Calculated properties

cubic Au$_{2}$MnMg (Fm$\bar{3}$m) by PBEsol+SOC -> magnetic moment 1.0 μ_B/atom
rhombohedral Ir$_{3}$Ta (R$\bar{3}$m) by SevenNet-0 (machine-learned potential) -> bulk modulus 319 GPa
C14 HfMn2 (P63/mmc), V substituting for Hf, 1 in 12 by r2SCAN+rVV10 (remark: doubtful: the cells may be in different spin or electronic states, so their differences needn't come from the stated change) -> substitution energy E$_{sub}$ 0.5 eV
tetragonal VGdO$_{4}$ (I4$_{1}$/a), (001) face, 11.3 Å thick by DFT-PBEsol -> VBM depth below vacuum 7.1 eV
BiSb5Se2Te7 (P3m1), S substituting for Se (3-fold site), 1 in 6 by SevenNet-l3i5+D3(BJ) (machine-learned potential) -> substitution energy E$_{sub}$ 0.0 eV
In8Al4P6Sb5As (Cm) by DFT-PBEsol -> E$_{mix}$ (ref. In$_{4}$Al$_{2}$P$_{3}$As$_{3}$ and In$_{4}$Al$_{2}$P$_{3}$Sb$_{3}$, both P3m1) 4.098 meV per atom
trigonal Ga$_{2}$B$_{4}$As$_{3}$Sb$_{3}$ (P3m1), Al on the B site (AlB) (site 3 of 4), 1 of 12 replaced by SCAN (remark: doubtful: it includes the strain energy of another functional's geometry) -> substitution energy E$_{sub}$ 0.0 eV
tetragonal ZnPd$_{4}$Sc$_{5}$ (P4/mmm), (101) face, 9.6 Å thick by DFT-PBEsol -> specific surface energy 1.8 J m-2
β-TiBa$_{2}$O$_{4}$, Gd on the Ti site (GdTi), 1 of 4 replaced by DFT-PBEsol -> total spin moment m$_{s}$ of the cell 6 μ_B, largest on-site spin moment 6.732 μ_B
tetragonal AlAgZr (I4mm), (110) face, 10.7 Å thick by DFT-r2SCAN -> average nearest-neighbor distance 2.762 Å, z$_{max}$ − z$_{min}$ of the slab's atomic positions 8.662 Å, minimum nearest-neighbour distance 2.666 Å
PdNiSn4 (P21/c), (010) surface, 3.5 Å film by DFT-HSE06 (remark: doubtful: it includes the strain energy of another functional's geometry) -> specific surface energy 0.8 J m-2
Rh$_{3}$ScY$_{2}$, slab model of the (010) surface, approximately 14 Å thick, {110} in cubic notation by HISS+SOC (remark: doubtful) -> density of states N(E) averaged over approximately E$_{F}$ ± 0.2 eV 0.468 states/eV per atom